DFT (PBE) predicts that a neutral As-on-In antisite (As<sub>In</sub>) in ordered In<sub>0.5</sub>Ga<sub>0.5</sub>P<sub>0.5</sub>As<sub>0.5</sub> (P3m1) (36-atom cell) has a computed electronic gap between occupied and empty levels of 0.000 eV.
RPBE gives ordered Ge<sub>0.875</sub>Si<sub>0.125</sub> (P3m1) a computed electronic gap between occupied and empty levels of 0.000 eV.
hybrid DFT (HSE06) gives Hg substituting for Na in NaNCO (R3m) (1 in 8) a computed electronic gap between occupied and empty levels of 1.036 eV, a net spin magnetisation per cell of 1 Bohr magnetons and a largest atomic spin magnetic moment of 0.448 Bohr magnetons.
DFT (PBE) gives a neutral Sn vacancy (next to 6 Te) in Sn3SeTe2 (P-3m1) (24-atom cell) a computed electronic gap between occupied and empty levels of 0.000 eV.
DFT (PBE) gives a substitutional S impurity at the N site (S<sub>N</sub>) in cubic indium mononitride (25% S) a computed electronic gap between occupied and empty levels of 0.000 eV.
PBEsol+D3 predicts that ordered In<sub>0.4</sub>Al<sub>0.6</sub>As<sub>0.2</sub>Sb<sub>0.8</sub> (Cm) has a computed electronic gap between occupied and empty levels of 0.000 eV.
DFT-LDA predicts that neutral F at an interstitial site (F<sub>i</sub>) in ordered Si<sub>0.5</sub>Ge<sub>0.5</sub> (Pmma) (under +3% of biaxial strain in the (010) plane ({110} on the underlying cubic axes), 32-atom cell) has a computed electronic gap between occupied and empty levels of 0.000 eV.
DFT (PBEsol) predicts that a neutral vacant In site (Va<sub>In</sub>) (next to 1 As and 3 P) in In<sub>2</sub>AlP<sub>2</sub>As (P3m1) (24-atom cell) has a computed electronic gap between occupied and empty levels of 0.000 eV.
DFT-LDA predicts that a substitutional Si impurity at the P site (Si<sub>P</sub>) (next to 4 Al) in In<sub>3</sub>Al<sub>3</sub>P<sub>2</sub>Sb<sub>4</sub> (P3m1) (25% Si) has a computed electronic gap between occupied and empty levels of 0.000 eV.
GFN1-xTB (tight binding) predicts that a neutral vacant Se site (Va<sub>Se</sub>) (site 7 of 7) in ordered WSe<sub>1.75</sub>Te<sub>0.25</sub> (Pm) (24-atom cell) has a computed electronic gap between occupied and empty levels of 0.168 eV.
DFT (r2SCAN) gives a substitutional Al impurity at the Zn site (Al<sub>Zn</sub>) (site 5 of 6) in Zn<sub>6</sub>S<sub>4</sub>SeTe (P3m1) (16.7% Al) a computed electronic gap between occupied and empty levels of 0.000 eV.
rev-vdW-DF2 predicts that a neutral vacant Mo site (Va<sub>Mo</sub>) in ordered W<sub>0.5</sub>Mo<sub>0.5</sub>SeTe (P-6m2) (under -0.75% of biaxial strain in the (0001) plane (on the ordered crystal's own axes), 24-atom cell) has a computed electronic gap between occupied and empty levels of 0.000 eV.